{"compound": "cesium lanthanum bismuth sulfide (Cs3LaBi2S6)", "space_group": "C2/m, #12", "method": "r2SCAN shifted to the HSE06 gap with spin–orbit coupling", "refractive index at long wavelengths": 2.58, "electronic permittivity": 6.65, "refractive index at 589 nm": 2.92, "birefringence at long wavelengths": 0.185, "birefringence at 589 nm": 0.302, "onset of direct absorption at 1 per μm [eV]": 2.50}
{"compound": "Al4SiO8", "space_group": "C2/m, #12", "method": "DFT-r2SCAN", "electron mass (along b) [m_e]": 0.39, "electron mass (at 6° from [10−1]) [m_e]": 0.42, "electron mass (at 12° from [101]) [m_e]": 0.46}
{"compound": "thallium platinum uranium selenide (TlPtUSe3)", "space_group": "Cmcm, #63", "method": "r2SCAN+rVV10", "largest spin moment within a sphere [μB]": 1.83, "best other order less best altermagnet [meV per magnetic atom]": -13}
{"compound": "vanadium tungsten boride (VWB2)", "space_group": "Amm2, #38", "method": "DFT-r2SCAN", "nearest neighbours (B–B) [Å]": 1.82, "nearest neighbours (V–B) [Å]": 2.26, "nearest neighbours (W–B) [Å]": 2.29}